Simulation summary

crystal, space group, functional, remark, formation energy per atom [eV per atom]
Zr3MgN4, #139, MACE-MPA-0 (machine-learned potential), -, -1.59
Sn3GeSe8, #5, PBEsol+D3(BJ), doubtful: it includes the strain energy of another functional's geometry, -0.21
CrMoSi4C6, P3m1, r2SCAN meta-GGA, -, 0.00
SnSrO3, #63, r2SCAN meta-GGA, -, -2.42
AuScO2, R-3m, r2SCAN meta-GGA, -, -2.44
Pt3Rh, #47, DFT (PBEsol), -, -0.01
MgHfSe3, R-3, r2SCAN meta-GGA, -, -1.46
Sr4SeSBr4, #12, optB88-vdW, -, -2.40